First-principles data

Hf2Ni2AlSb (Fdd2, #43), Zr_Hf center, site fraction 1/8 by CAM-B3LYP → calculated max. energy gap near EF 2.854 eV, calculated occupied-unoccupied gap 2.854 eV
FeAl2 (P4/mmm, #123) by HSE → N(E) within ~0.4 eV of EF 0.297 states/eV per atom, spin polarization near the Fermi level -9.51 %, largest on-site spin moment 2.503 μ_B